First-principles data

The reaction Si2H5* + H* → SiH2* + SiH4(g) (elimination from an adsorbed fragment; the group's SiH3 leaves with the other site's H) at two bonded surface atoms (Ge-Si2H5 and Ge-H) on Ge(110) surface with its remaining dangling bonds terminated by H (A = 1.36 nm² per surface cell) was studied in transition-state theory on r2SCAN+rVV10 (remark: not checked against measurements), where its log10(k/s⁻¹) at 300 °C equals -5.3, its log10(k/s⁻¹) at 400 °C equals -2.5 and its log10(k/s⁻¹) at 500 °C equals -0.4.

Within LAK on r2SCAN geometries, an O atom (bonded to 2 In and 2 Ga; 3.54 Å from the defect) at an O vacancy holding two H (charge +2; as one H on metal and a hydroxyl; the missing O was bonded to 2 In, 1 Ga and 1 Zn; nearest metals Zn at 2.0 Å, In at 2.2 Å, In at 2.3 Å, Ga at 2.5 Å and In at 3.4 Å) in amorphous In-Ga-Zn-O (In:Ga:Zn = 1:2:1) (remark: such values missed their lab check; a learned potential made the glass) is found to have a ¹⁷O quadrupole coupling C_Q (eQV_zz/h) of 1.95 MHz.